Relaxed structures from a DFT study of the etch step (*N)2SiF2 + HCl(g) → (*N)SiClF2 + *NH (HCl breaking the Si-N back bond; once the site has reacted with 1 HF) on amorphous Si3N4 with 4.3 NH2 and 4.3 NH per nm²

They can include metastable forms, forms that only their symmetry keeps from distorting, and reference structures, such as a clean host or a free molecule. Many lattices were held, and may come from another functional. Learned potentials proposed many of the starting structures, and made any amorphous part.

A slab (1 Cl, 2 F, 28 H, 45 N and 31 Si atoms), relaxed in r2SCAN+rVV10 with the first 39 atoms held:
107
Lattice="10.7284 0 0 0.5929 10.8538 0 0 0 25" pbc="T T F"
H 2.188 4.547 6
H 5.754 2.33 6.18
H 10.494 4.261 6.169
H 3.997 7.335 6.398
H 6.981 8.052 6.418
H 3.483 2.948 6.589
H 6.258 10.457 6.727
H 5.228 4.859 6.786
Si 1.007 4.577 6.898
H 1.956 8.568 7.009
H 10.335 1.802 7.179
N 3.734 6.919 7.282
Si 5.192 1.868 7.478
N 3.711 2.662 7.536
N 8.811 6.255 7.483
H 2.967 10.382 7.474
N 5.474 0.144 7.553
H 8.732 0.884 7.606
H 11.187 8.916 7.608
N 0.959 6.191 7.706
Si 7.428 7.49 7.714
N 8.138 0.096 7.828
Si 4.791 5.75 7.882
Si 2.231 7.385 7.867
N 10.335 8.554 8.019
N 1.193 3.546 8.275
Si 10.277 6.88 8.401
N 3.258 10.443 8.433
Si 10.619 2.415 8.501
N 6.178 6.616 8.522
Si 6.697 0.455 8.707
N 6.376 2.136 8.839
Si 2.889 3.427 8.774
Si 9.291 9.658 8.783
Si 8.696 4.95 8.914
N 7.897 8.588 8.904
N 9.094 3.269 8.985
N 3.942 4.813 9.137
N 2.371 7.853 9.543
Si 2.249 0.787 9.632
N 0.535 1.149 9.576
Si 3.493 9.253 9.633
Si 7.468 3.05 9.831
N 9.809 5.969 9.784
N 7.27 4.751 9.861
N 3.061 2.259 9.996
N 4.998 8.643 10.018
Si 6.666 8.904 10.05
Si 6.445 6.207 10.212
N 9.657 10.441 10.304
N 7.111 10.528 10.349
Si 3.934 5.09 10.829
N 3.423 10.555 10.838
Si 10.488 0.293 10.883
Si 1.989 7.063 11.136
N 7.098 7.568 11.079
N 5.028 6.281 11.236
N 2.318 5.325 11.341
Si 10.058 5.777 11.44
N 7.701 2.567 11.472
Si 8.436 10.322 11.519
Si 3.708 2.44 11.576
N 4.684 3.782 11.559
Si 4.729 7.925 11.615
N 0.983 9.795 11.713
N 10.532 4.129 11.798
N 0.397 7.099 11.765
N 10.195 1.402 12.147
N 3.065 8.022 12.149
N 4.797 1.26 12.178
Si 4.526 10.655 12.18
Si 9.339 2.878 12.258
Si 1.437 4.18 12.42
N 8.972 8.87 12.421
Si 6.471 1.806 12.55
H 5.121 3.991 12.457
N 8.732 6.002 12.491
Si 10.667 8.615 12.477
N 5.405 9.23 12.55
N 2.319 2.657 12.625
Si 7.931 7.496 12.572
N 7.408 0.417 12.88
Si 2.201 9.412 12.87
H 10.124 0.916 13.034
H 8.695 5.371 13.286
N 3.248 10.717 13.461
H 5.472 9.077 13.554
H 7.928 10.738 13.736
Si 2.216 1.501 13.884
N 6.167 2.863 13.86
N 9.054 3.252 13.929
N 0.935 8.833 13.909
N 1.296 4.724 14.051
N 7.105 7.446 14.062
H 0.797 5.592 14.202
H 6.916 3.415 14.253
H 9.923 3.56 14.364
H 6.767 6.578 14.447
H 8.676 2.501 14.496
H 5.444 2.624 14.525
F 0.831 1.498 14.649
H 2.13 4.716 14.626
H 1.053 8.169 14.662
H 6.92 8.221 14.676
H 3.965 10.135 14.8
F 3.271 1.919 15.008
Cl 4.67 9.541 15.828

A slab (1 Cl, 2 F, 28 H, 45 N and 31 Si atoms), relaxed in r2SCAN+rVV10 with the first 39 atoms held:
107
Lattice="10.7284 0 0 0.5929 10.8538 0 0 0 25" pbc="T T F"
H 2.188 4.547 6
H 5.754 2.33 6.18
H 10.494 4.261 6.169
H 3.997 7.335 6.398
H 6.981 8.052 6.418
H 3.483 2.948 6.589
H 6.258 10.457 6.727
H 5.228 4.859 6.786
Si 1.007 4.577 6.898
H 1.956 8.568 7.009
H 10.335 1.802 7.179
N 3.734 6.919 7.282
Si 5.192 1.868 7.478
N 3.711 2.662 7.536
N 8.811 6.255 7.483
H 2.967 10.382 7.474
N 5.474 0.144 7.553
H 8.732 0.884 7.606
H 11.187 8.916 7.608
N 0.959 6.191 7.706
Si 7.428 7.49 7.714
N 8.138 0.096 7.828
Si 4.791 5.75 7.882
Si 2.231 7.385 7.867
N 10.335 8.554 8.019
N 1.193 3.546 8.275
Si 10.277 6.88 8.401
N 3.258 10.443 8.433
Si 10.619 2.415 8.501
N 6.178 6.616 8.522
Si 6.697 0.455 8.707
N 6.376 2.136 8.839
Si 2.889 3.427 8.774
Si 9.291 9.658 8.783
Si 8.696 4.95 8.914
N 7.897 8.588 8.904
N 9.094 3.269 8.985
N 3.942 4.813 9.137
N 2.371 7.853 9.543
Si 2.25 0.788 9.632
N 0.536 1.152 9.578
Si 3.492 9.253 9.635
Si 7.467 3.051 9.832
N 9.807 5.971 9.785
N 7.272 4.753 9.867
N 3.063 2.259 9.995
N 4.998 8.65 10.026
Si 6.665 8.905 10.047
Si 6.438 6.207 10.212
N 9.658 10.449 10.3
N 7.11 10.528 10.348
Si 3.93 5.087 10.829
N 3.421 10.556 10.84
Si 10.488 0.297 10.884
Si 1.993 7.063 11.136
N 7.081 7.573 11.084
N 5.02 6.28 11.226
N 2.315 5.323 11.34
Si 10.061 5.784 11.444
N 7.698 2.567 11.472
Si 8.438 10.325 11.515
Si 3.707 2.438 11.576
N 4.682 3.781 11.562
Si 4.736 7.921 11.623
N 0.983 9.799 11.714
N 10.526 4.132 11.796
N 0.402 7.104 11.758
N 10.194 1.405 12.149
N 4.796 1.257 12.176
N 3.067 8.022 12.15
Si 4.526 10.652 12.179
Si 9.336 2.879 12.255
Si 1.432 4.179 12.417
N 8.971 8.868 12.402
H 5.115 3.996 12.46
N 8.76 6.031 12.523
Si 10.665 8.616 12.471
Si 6.47 1.802 12.552
N 2.314 2.655 12.619
Si 7.917 7.503 12.574
N 5.403 9.226 12.571
N 7.411 0.415 12.88
Si 2.198 9.41 12.869
H 10.115 0.915 13.034
H 8.629 5.321 13.237
N 3.247 10.716 13.464
H 5.383 9.081 13.58
H 7.909 10.724 13.727
Si 2.21 1.502 13.881
N 6.158 2.849 13.866
N 9.041 3.269 13.921
N 0.929 8.833 13.907
N 1.292 4.721 14.049
N 7.016 7.399 14.028
H 0.782 5.584 14.198
H 6.882 3.433 14.257
H 9.911 3.565 14.363
H 8.64 2.532 14.491
H 5.417 2.624 14.515
F 0.825 1.497 14.646
H 2.132 4.73 14.615
H 7.224 6.615 14.629
H 6.743 8.19 14.592
H 1.048 8.164 14.655
H 3.955 10.166 14.781
F 3.264 1.921 15.005
Cl 4.686 9.592 15.819

A slab (1 Cl, 2 F, 28 H, 45 N and 31 Si atoms), relaxed in r2SCAN+rVV10 with the first 39 atoms held:
107
Lattice="10.7284 0 0 0.5929 10.8538 0 0 0 25" pbc="T T F"
H 2.188 4.547 6
H 5.754 2.33 6.18
H 10.494 4.261 6.169
H 3.997 7.335 6.398
H 6.981 8.052 6.418
H 3.483 2.948 6.589
H 6.258 10.457 6.727
H 5.228 4.859 6.786
Si 1.007 4.577 6.898
H 1.956 8.568 7.009
H 10.335 1.802 7.179
N 3.734 6.919 7.282
Si 5.192 1.868 7.478
N 3.711 2.662 7.536
N 8.811 6.255 7.483
H 2.967 10.382 7.474
N 5.474 0.144 7.553
H 8.732 0.884 7.606
H 11.187 8.916 7.608
N 0.959 6.191 7.706
Si 7.428 7.49 7.714
N 8.138 0.096 7.828
Si 4.791 5.75 7.882
Si 2.231 7.385 7.867
N 10.335 8.554 8.019
N 1.193 3.546 8.275
Si 10.277 6.88 8.401
N 3.258 10.443 8.433
Si 10.619 2.415 8.501
N 6.178 6.616 8.522
Si 6.697 0.455 8.707
N 6.376 2.136 8.839
Si 2.889 3.427 8.774
Si 9.291 9.658 8.783
Si 8.696 4.95 8.914
N 7.897 8.588 8.904
N 9.094 3.269 8.985
N 3.942 4.813 9.137
N 2.371 7.853 9.543
Si 2.257 0.785 9.637
N 0.539 1.149 9.577
Si 3.499 9.254 9.627
Si 7.469 3.049 9.83
N 9.808 5.968 9.784
N 7.273 4.752 9.87
N 3.059 2.265 10.005
N 4.998 8.624 9.992
Si 6.661 8.909 10.053
Si 6.441 6.206 10.21
N 9.663 10.44 10.303
N 7.116 10.531 10.347
Si 3.937 5.09 10.83
N 3.445 10.551 10.828
Si 10.496 0.29 10.883
Si 1.994 7.067 11.133
N 7.099 7.566 11.082
N 5.029 6.285 11.244
N 2.324 5.328 11.345
Si 10.072 5.773 11.437
N 7.706 2.559 11.467
Si 8.442 10.322 11.514
Si 3.709 2.445 11.587
N 4.693 3.783 11.557
Si 4.713 7.936 11.603
N 0.989 9.794 11.714
N 10.536 4.123 11.789
N 0.403 7.099 11.751
N 10.205 1.398 12.149
N 4.793 1.264 12.196
N 3.06 8.027 12.151
Si 4.505 10.661 12.212
Si 9.346 2.871 12.25
Si 1.438 4.19 12.426
N 8.988 8.87 12.423
Si 6.472 1.8 12.544
H 5.126 3.997 12.455
N 8.774 6.025 12.521
Si 10.682 8.612 12.466
N 5.4 9.24 12.515
Si 7.948 7.503 12.552
N 2.334 2.682 12.653
N 7.409 0.41 12.878
Si 2.205 9.428 12.886
H 10.126 0.909 13.035
H 8.643 5.336 13.256
N 3.217 10.741 13.435
H 5.749 9.055 13.454
H 7.928 10.724 13.728
Si 2.207 1.485 13.883
N 6.192 2.857 13.856
N 9.057 3.258 13.918
N 0.932 8.823 13.912
N 1.253 4.77 14.041
N 7.049 7.586 14.037
H 0.657 5.583 14.145
H 6.923 3.442 14.235
H 6.491 6.775 14.284
H 9.93 3.551 14.356
H 8.661 2.515 14.485
H 5.456 2.648 14.514
H 2.097 4.919 14.583
H 1.067 8.122 14.629
F 0.832 1.527 14.67
H 7.602 7.855 14.842
F 3.263 1.913 15.038
H 3.684 3.554 15.818
Cl 4.116 4.724 16.156

A slab (1 Cl, 2 F, 28 H, 45 N and 31 Si atoms), relaxed in r2SCAN+rVV10 with the first 39 atoms held:
107
Lattice="10.7284 0 0 0.5929 10.8538 0 0 0 25" pbc="T T F"
H 2.188 4.547 6
H 5.754 2.33 6.18
H 10.494 4.261 6.169
H 3.997 7.335 6.398
H 6.981 8.052 6.418
H 3.483 2.948 6.589
H 6.258 10.457 6.727
H 5.228 4.859 6.786
Si 1.007 4.577 6.898
H 1.956 8.568 7.009
H 10.335 1.802 7.179
N 3.734 6.919 7.282
Si 5.192 1.868 7.478
N 3.711 2.662 7.536
N 8.811 6.255 7.483
H 2.967 10.382 7.474
N 5.474 0.144 7.553
H 8.732 0.884 7.606
H 11.187 8.916 7.608
N 0.959 6.191 7.706
Si 7.428 7.49 7.714
N 8.138 0.096 7.828
Si 4.791 5.75 7.882
Si 2.231 7.385 7.867
N 10.335 8.554 8.019
N 1.193 3.546 8.275
Si 10.277 6.88 8.401
N 3.258 10.443 8.433
Si 10.619 2.415 8.501
N 6.178 6.616 8.522
Si 6.697 0.455 8.707
N 6.376 2.136 8.839
Si 2.889 3.427 8.774
Si 9.291 9.658 8.783
Si 8.696 4.95 8.914
N 7.897 8.588 8.904
N 9.094 3.269 8.985
N 3.942 4.813 9.137
N 2.371 7.853 9.543
Si 2.265 0.789 9.634
N 0.546 1.154 9.575
Si 3.497 9.253 9.629
Si 7.468 3.057 9.818
N 9.806 5.966 9.788
N 7.271 4.753 9.867
N 3.07 2.27 10.008
N 4.999 8.635 9.993
Si 6.658 8.911 10.057
Si 6.435 6.211 10.21
N 7.121 10.537 10.348
N 9.665 10.452 10.294
Si 3.928 5.087 10.828
N 3.444 10.557 10.824
Si 10.505 0.284 10.873
Si 1.992 7.065 11.135
N 7.092 7.569 11.088
N 5.011 6.294 11.202
N 2.31 5.322 11.336
Si 10.06 5.781 11.448
N 7.688 2.572 11.47
Si 8.454 10.326 11.51
Si 3.677 2.465 11.605
N 4.68 3.802 11.637
Si 4.709 7.931 11.606
N 0.993 9.792 11.707
N 10.518 4.133 11.822
N 0.399 7.1 11.757
N 10.181 1.384 12.138
N 3.055 8.035 12.141
N 4.774 1.274 12.191
Si 4.49 10.654 12.213
Si 9.356 2.863 12.261
N 8.988 8.883 12.409
Si 6.443 1.77 12.457
Si 1.438 4.2 12.455
N 8.752 6.039 12.523
Si 10.68 8.617 12.464
N 5.399 9.244 12.512
H 4.789 4.208 12.585
Si 7.928 7.524 12.57
N 2.303 2.669 12.655
N 7.393 0.421 12.884
Si 2.203 9.426 12.89
H 10.197 0.908 13.032
H 8.651 5.419 13.315
N 3.213 10.739 13.432
H 5.751 9.046 13.451
H 7.799 10.669 13.675
Si 2.233 1.487 13.914
N 0.922 8.836 13.909
N 6.314 2.728 14.011
N 9.059 3.127 13.97
N 7.052 7.642 14.046
H 5.702 3.601 14.08
N 1.301 4.78 14.067
H 7.281 3.062 14.244
H 0.821 5.668 14.165
H 6.382 6.898 14.272
H 9.816 3.69 14.364
H 9.084 2.253 14.492
Cl 4.755 5.253 14.507
H 2.195 4.851 14.554
F 0.842 1.512 14.679
H 1.045 8.163 14.653
H 5.967 2.131 14.763
H 7.614 7.845 14.864
F 3.312 1.892 15.016

A slab (2 F, 27 H, 45 N and 31 Si atoms), relaxed in r2SCAN+rVV10 with the first 39 atoms held:
105
Lattice="10.7284 0 0 0.5929 10.8538 0 0 0 25" pbc="T T F"
H 2.188 4.547 6
H 5.754 2.33 6.18
H 10.494 4.261 6.169
H 3.997 7.335 6.398
H 6.981 8.052 6.418
H 3.483 2.948 6.589
H 6.258 10.457 6.727
H 5.228 4.859 6.786
Si 1.007 4.577 6.898
H 1.956 8.568 7.009
H 10.335 1.802 7.179
N 3.734 6.919 7.282
Si 5.192 1.868 7.478
N 3.711 2.662 7.536
N 8.811 6.255 7.483
H 2.967 10.382 7.474
N 5.474 0.144 7.553
H 8.732 0.884 7.606
H 11.187 8.916 7.608
N 0.959 6.191 7.706
Si 7.428 7.49 7.714
N 8.138 0.096 7.828
Si 4.791 5.75 7.882
Si 2.231 7.385 7.867
N 10.335 8.554 8.019
N 1.193 3.546 8.275
Si 10.277 6.88 8.401
N 3.258 10.443 8.433
Si 10.619 2.415 8.501
N 6.178 6.616 8.522
Si 6.697 0.455 8.707
N 6.376 2.136 8.839
Si 2.889 3.427 8.774
Si 9.291 9.658 8.783
Si 8.696 4.95 8.914
N 7.897 8.588 8.904
N 9.094 3.269 8.985
N 3.942 4.813 9.137
N 2.371 7.853 9.543
Si 2.256 0.785 9.637
N 0.539 1.15 9.577
Si 3.499 9.254 9.626
Si 7.468 3.049 9.831
N 9.809 5.968 9.785
N 7.273 4.751 9.869
N 3.061 2.263 10.001
N 4.998 8.622 9.991
Si 6.661 8.91 10.052
Si 6.441 6.206 10.209
N 9.662 10.442 10.303
N 7.116 10.531 10.346
Si 3.936 5.09 10.83
N 3.446 10.549 10.828
Si 10.495 0.291 10.883
Si 1.995 7.067 11.133
N 7.101 7.565 11.079
N 5.029 6.284 11.246
N 2.323 5.328 11.345
Si 10.074 5.773 11.438
N 7.703 2.562 11.471
Si 8.442 10.327 11.515
Si 3.706 2.442 11.584
N 4.691 3.782 11.556
Si 4.713 7.936 11.6
N 0.991 9.795 11.712
N 10.539 4.124 11.792
N 0.405 7.099 11.758
N 10.196 1.398 12.149
N 4.794 1.264 12.191
N 3.061 8.027 12.152
Si 4.508 10.66 12.211
Si 9.345 2.873 12.253
Si 1.443 4.18 12.424
N 8.988 8.873 12.422
Si 6.467 1.803 12.549
H 5.127 3.994 12.453
N 8.773 6.025 12.518
Si 7.95 7.504 12.547
Si 10.683 8.616 12.467
N 5.406 9.239 12.51
N 2.329 2.669 12.643
N 7.406 0.413 12.881
Si 2.208 9.432 12.884
H 10.151 0.918 13.041
H 8.644 5.34 13.256
H 5.754 9.055 13.449
N 3.224 10.736 13.436
H 7.916 10.719 13.727
Si 2.232 1.486 13.895
N 6.176 2.861 13.863
N 9.058 3.26 13.922
N 0.932 8.832 13.911
N 1.285 4.749 14.049
N 7.048 7.58 14.032
H 0.826 5.645 14.164
H 6.474 6.771 14.249
H 6.924 3.412 14.258
H 9.928 3.581 14.348
H 8.696 2.503 14.492
H 5.431 2.643 14.512
H 2.115 4.722 14.63
H 1.061 8.144 14.641
F 0.845 1.522 14.667
H 7.609 7.8 14.847
F 3.286 1.927 15.019

A slab (1 Cl, 2 F, 28 H, 45 N and 31 Si atoms), relaxed in r2SCAN+rVV10 with the first 39 atoms held:
107
Lattice="10.7284 0 0 0.5929 10.8538 0 0 0 25" pbc="T T F"
H 2.188 4.547 6
H 5.754 2.33 6.18
H 10.494 4.261 6.169
H 3.997 7.335 6.398
H 6.981 8.052 6.418
H 3.483 2.948 6.589
H 6.258 10.457 6.727
H 5.228 4.859 6.786
Si 1.007 4.577 6.898
H 1.956 8.568 7.009
H 10.335 1.802 7.179
N 3.734 6.919 7.282
Si 5.192 1.868 7.478
N 3.711 2.662 7.536
N 8.811 6.255 7.483
H 2.967 10.382 7.474
N 5.474 0.144 7.553
H 8.732 0.884 7.606
H 11.187 8.916 7.608
N 0.959 6.191 7.706
Si 7.428 7.49 7.714
N 8.138 0.096 7.828
Si 4.791 5.75 7.882
Si 2.231 7.385 7.867
N 10.335 8.554 8.019
N 1.193 3.546 8.275
Si 10.277 6.88 8.401
N 3.258 10.443 8.433
Si 10.619 2.415 8.501
N 6.178 6.616 8.522
Si 6.697 0.455 8.707
N 6.376 2.136 8.839
Si 2.889 3.427 8.774
Si 9.291 9.658 8.783
Si 8.696 4.95 8.914
N 7.897 8.588 8.904
N 9.094 3.269 8.985
N 3.942 4.813 9.137
N 2.371 7.853 9.543
Si 2.26 0.787 9.638
N 0.543 1.169 9.598
Si 3.497 9.252 9.628
Si 7.46 3.06 9.823
N 9.806 5.967 9.786
N 7.271 4.755 9.863
N 3.074 2.267 10.002
N 4.998 8.63 9.993
Si 6.656 8.906 10.055
Si 6.435 6.209 10.21
N 7.123 10.532 10.342
N 9.672 10.457 10.295
Si 3.934 5.081 10.831
N 3.44 10.55 10.825
Si 10.494 0.312 10.902
Si 2.001 7.058 11.134
N 7.102 7.562 11.084
N 5.013 6.291 11.205
N 2.317 5.317 11.333
Si 10.076 5.78 11.437
N 7.66 2.596 11.486
Si 8.455 10.298 11.499
Si 3.686 2.458 11.595
N 4.687 3.796 11.636
Si 4.707 7.927 11.608
N 0.989 9.815 11.727
N 10.528 4.133 11.824
N 0.41 7.098 11.756
N 3.055 8.034 12.143
N 4.776 1.259 12.165
N 10.159 1.411 12.18
Si 4.491 10.646 12.208
Si 9.321 2.891 12.282
N 9.006 8.871 12.4
Si 6.445 1.734 12.458
Si 1.446 4.189 12.453
N 8.744 6.017 12.502
Si 10.693 8.615 12.463
N 5.401 9.236 12.508
N 2.312 2.656 12.642
H 4.838 4.186 12.584
Si 7.942 7.521 12.562
N 7.376 0.374 12.848
Si 2.206 9.427 12.895
H 10.045 0.896 13.048
H 8.928 5.621 13.414
H 5.769 9.045 13.44
N 3.221 10.734 13.437
H 7.977 10.73 13.726
Si 2.24 1.486 13.906
N 0.933 8.817 13.913
N 8.955 3.081 13.985
N 6.252 2.542 14.087
N 1.365 4.755 14.07
N 7.107 7.647 14.053
H 5.853 3.534 14.162
H 8.602 3.995 14.248
H 0.841 5.606 14.229
H 6.481 6.891 14.345
H 7.211 2.564 14.485
H 9.795 2.927 14.54
H 2.273 4.844 14.527
Cl 4.948 5.207 14.536
H 1.076 8.115 14.627
F 0.861 1.53 14.692
H 5.616 1.989 14.664
H 7.621 8.019 14.84
F 3.339 1.887 14.998

A slab (2 F, 27 H, 45 N and 31 Si atoms), relaxed in r2SCAN+rVV10 with the first 39 atoms held:
105
Lattice="10.7284 0 0 0.5929 10.8538 0 0 0 25" pbc="T T F"
H 2.188 4.547 6
H 5.754 2.33 6.18
H 10.494 4.261 6.169
H 3.997 7.335 6.398
H 6.981 8.052 6.418
H 3.483 2.948 6.589
H 6.258 10.457 6.727
H 5.228 4.859 6.786
Si 1.007 4.577 6.898
H 1.956 8.568 7.009
H 10.335 1.802 7.179
N 3.734 6.919 7.282
Si 5.192 1.868 7.478
N 3.711 2.662 7.536
N 8.811 6.255 7.483
H 2.967 10.382 7.474
N 5.474 0.144 7.553
H 8.732 0.884 7.606
H 11.187 8.916 7.608
N 0.959 6.191 7.706
Si 7.428 7.49 7.714
N 8.138 0.096 7.828
Si 4.791 5.75 7.882
Si 2.231 7.385 7.867
N 10.335 8.554 8.019
N 1.193 3.546 8.275
Si 10.277 6.88 8.401
N 3.258 10.443 8.433
Si 10.619 2.415 8.501
N 6.178 6.616 8.522
Si 6.697 0.455 8.707
N 6.376 2.136 8.839
Si 2.889 3.427 8.774
Si 9.291 9.658 8.783
Si 8.696 4.95 8.914
N 7.897 8.588 8.904
N 9.094 3.269 8.985
N 3.942 4.813 9.137
N 2.371 7.853 9.543
Si 2.256 0.785 9.637
N 0.539 1.15 9.577
Si 3.5 9.254 9.627
Si 7.468 3.049 9.832
N 9.81 5.968 9.785
N 7.272 4.752 9.867
N 3.061 2.263 10.001
N 4.999 8.623 9.993
Si 6.661 8.909 10.053
Si 6.443 6.206 10.21
N 9.662 10.443 10.302
N 7.116 10.531 10.346
Si 3.937 5.09 10.83
N 3.446 10.55 10.828
Si 10.495 0.293 10.884
Si 1.994 7.067 11.135
N 7.104 7.565 11.079
N 5.03 6.284 11.244
N 2.324 5.328 11.346
Si 10.072 5.773 11.438
N 7.704 2.564 11.472
Si 8.443 10.328 11.515
Si 3.707 2.441 11.583
N 4.691 3.782 11.555
Si 4.713 7.935 11.603
N 0.991 9.796 11.711
N 10.539 4.126 11.795
N 0.404 7.098 11.761
N 4.795 1.262 12.19
N 10.198 1.4 12.15
N 3.06 8.027 12.152
Si 4.508 10.659 12.211
Si 9.345 2.876 12.254
Si 1.444 4.179 12.425
N 8.988 8.874 12.421
Si 6.467 1.804 12.549
H 5.127 3.994 12.452
N 8.763 6.018 12.511
Si 7.952 7.504 12.548
Si 10.683 8.617 12.466
N 5.406 9.237 12.513
N 2.331 2.669 12.644
N 7.407 0.415 12.881
Si 2.207 9.433 12.884
H 10.145 0.918 13.041
H 8.659 5.345 13.265
N 3.225 10.736 13.436
H 5.733 9.049 13.458
H 7.915 10.723 13.728
Si 2.235 1.486 13.896
N 6.174 2.858 13.865
N 9.057 3.264 13.923
N 0.932 8.83 13.911
N 7.067 7.583 14.042
N 1.285 4.744 14.051
H 0.821 5.637 14.171
H 6.915 3.423 14.255
H 6.565 6.748 14.322
H 9.928 3.572 14.355
H 8.678 2.513 14.49
H 5.428 2.646 14.512
H 2.116 4.719 14.63
H 1.064 8.135 14.633
F 0.85 1.523 14.67
H 7.602 7.92 14.832
F 3.292 1.925 15.019

A slab (1 Cl, 2 F, 28 H, 45 N and 31 Si atoms), relaxed in r2SCAN+rVV10 with the first 39 atoms held:
107
Lattice="10.7284 0 0 0.5929 10.8538 0 0 0 25" pbc="T T F"
H 2.188 4.547 6
H 5.754 2.33 6.18
H 10.494 4.261 6.169
H 3.997 7.335 6.398
H 6.981 8.052 6.418
H 3.483 2.948 6.589
H 6.258 10.457 6.727
H 5.228 4.859 6.786
Si 1.007 4.577 6.898
H 1.956 8.568 7.009
H 10.335 1.802 7.179
N 3.734 6.919 7.282
Si 5.192 1.868 7.478
N 3.711 2.662 7.536
N 8.811 6.255 7.483
H 2.967 10.382 7.474
N 5.474 0.144 7.553
H 8.732 0.884 7.606
H 11.187 8.916 7.608
N 0.959 6.191 7.706
Si 7.428 7.49 7.714
N 8.138 0.096 7.828
Si 4.791 5.75 7.882
Si 2.231 7.385 7.867
N 10.335 8.554 8.019
N 1.193 3.546 8.275
Si 10.277 6.88 8.401
N 3.258 10.443 8.433
Si 10.619 2.415 8.501
N 6.178 6.616 8.522
Si 6.697 0.455 8.707
N 6.376 2.136 8.839
Si 2.889 3.427 8.774
Si 9.291 9.658 8.783
Si 8.696 4.95 8.914
N 7.897 8.588 8.904
N 9.094 3.269 8.985
N 3.942 4.813 9.137
N 2.371 7.853 9.543
Si 2.261 0.787 9.637
N 0.544 1.169 9.596
Si 3.498 9.252 9.629
Si 7.463 3.06 9.82
N 9.806 5.957 9.785
N 7.27 4.755 9.862
N 3.075 2.267 9.999
N 5 8.631 9.995
Si 6.659 8.907 10.057
Si 6.436 6.209 10.209
N 7.122 10.534 10.343
N 9.671 10.46 10.295
Si 3.935 5.083 10.831
N 3.44 10.552 10.824
Si 10.496 0.312 10.898
Si 1.997 7.07 11.133
N 7.105 7.56 11.085
N 5.014 6.292 11.203
N 2.324 5.329 11.355
Si 10.076 5.788 11.441
N 7.667 2.595 11.481
Si 8.454 10.314 11.503
Si 3.677 2.458 11.595
N 4.681 3.795 11.639
Si 4.708 7.928 11.609
N 0.397 7.124 11.708
N 0.987 9.826 11.738
N 10.526 4.133 11.834
N 3.056 8.038 12.14
N 4.768 1.262 12.174
N 10.159 1.408 12.177
Si 4.485 10.645 12.211
Si 9.328 2.891 12.276
N 8.999 8.886 12.406
Si 6.436 1.753 12.454
Si 1.448 4.215 12.454
N 8.749 6.024 12.514
Si 10.69 8.618 12.456
N 5.401 9.238 12.511
N 2.295 2.655 12.633
H 4.813 4.191 12.587
Si 7.943 7.528 12.564
N 7.382 0.401 12.86
Si 2.198 9.418 12.904
H 10.034 0.876 13.033
H 8.993 5.694 13.44
H 5.758 9.044 13.447
N 3.214 10.731 13.443
H 7.875 10.696 13.695
Si 2.255 1.489 13.898
N 0.934 8.776 13.91
N 8.979 3.062 13.995
N 1.375 4.983 13.992
N 6.267 2.618 14.052
H 5.821 3.584 14.113
N 7.104 7.656 14.055
H 8.939 4.012 14.344
H 6.47 6.904 14.34
H 7.258 2.716 14.381
H 2.297 5.223 14.363
Cl 4.87 5.265 14.514
H 1.092 7.989 14.528
H 9.669 2.567 14.555
F 0.885 1.584 14.71
H 5.709 2.053 14.693
H 0.857 4.499 14.716
H 7.629 8.009 14.844
F 3.358 1.891 14.985

A slab (2 F, 27 H, 45 N and 31 Si atoms), relaxed in r2SCAN+rVV10 with the first 39 atoms held:
105
Lattice="10.7284 0 0 0.5929 10.8538 0 0 0 25" pbc="T T F"
H 2.188 4.547 6
H 5.754 2.33 6.18
H 10.494 4.261 6.169
H 3.997 7.335 6.398
H 6.981 8.052 6.418
H 3.483 2.948 6.589
H 6.258 10.457 6.727
H 5.228 4.859 6.786
Si 1.007 4.577 6.898
H 1.956 8.568 7.009
H 10.335 1.802 7.179
N 3.734 6.919 7.282
Si 5.192 1.868 7.478
N 3.711 2.662 7.536
N 8.811 6.255 7.483
H 2.967 10.382 7.474
N 5.474 0.144 7.553
H 8.732 0.884 7.606
H 11.187 8.916 7.608
N 0.959 6.191 7.706
Si 7.428 7.49 7.714
N 8.138 0.096 7.828
Si 4.791 5.75 7.882
Si 2.231 7.385 7.867
N 10.335 8.554 8.019
N 1.193 3.546 8.275
Si 10.277 6.88 8.401
N 3.258 10.443 8.433
Si 10.619 2.415 8.501
N 6.178 6.616 8.522
Si 6.697 0.455 8.707
N 6.376 2.136 8.839
Si 2.889 3.427 8.774
Si 9.291 9.658 8.783
Si 8.696 4.95 8.914
N 7.897 8.588 8.904
N 9.094 3.269 8.985
N 3.942 4.813 9.137
N 2.371 7.853 9.543
Si 2.256 0.785 9.637
N 0.539 1.149 9.577
Si 3.5 9.254 9.626
Si 7.468 3.049 9.832
N 9.809 5.969 9.785
N 7.273 4.751 9.868
N 3.061 2.263 10.001
N 4.999 8.622 9.992
Si 6.661 8.91 10.053
Si 6.442 6.206 10.21
N 9.662 10.443 10.303
N 7.116 10.531 10.347
Si 3.937 5.09 10.83
N 3.446 10.549 10.828
Si 10.495 0.292 10.883
Si 1.995 7.067 11.134
N 7.103 7.565 11.079
N 5.03 6.285 11.245
N 2.324 5.328 11.347
Si 10.073 5.773 11.438
N 7.704 2.562 11.471
Si 8.442 10.328 11.516
Si 3.707 2.442 11.584
N 4.692 3.782 11.555
Si 4.714 7.936 11.602
N 0.991 9.796 11.712
N 10.538 4.125 11.794
N 0.405 7.098 11.76
N 10.198 1.399 12.149
N 4.795 1.264 12.19
N 3.061 8.027 12.152
Si 4.509 10.66 12.211
Si 9.345 2.873 12.254
Si 1.443 4.178 12.424
N 8.989 8.874 12.423
Si 6.468 1.804 12.549
H 5.13 3.993 12.451
N 8.767 6.021 12.513
Si 7.952 7.504 12.548
Si 10.683 8.616 12.467
N 5.406 9.238 12.512
N 2.33 2.669 12.644
N 7.406 0.413 12.882
Si 2.208 9.433 12.883
H 10.154 0.92 13.042
H 8.654 5.345 13.263
N 3.226 10.735 13.437
H 5.742 9.052 13.455
H 7.913 10.721 13.728
Si 2.237 1.486 13.896
N 6.177 2.863 13.862
N 9.058 3.262 13.923
N 0.934 8.83 13.911
N 1.281 4.746 14.049
N 7.059 7.583 14.038
H 0.814 5.638 14.165
H 6.924 3.42 14.254
H 6.53 6.757 14.295
H 9.93 3.576 14.351
H 8.688 2.508 14.493
H 5.43 2.654 14.509
H 2.111 4.727 14.63
H 1.066 8.138 14.636
F 0.852 1.522 14.67
H 7.606 7.876 14.839
F 3.294 1.926 15.018
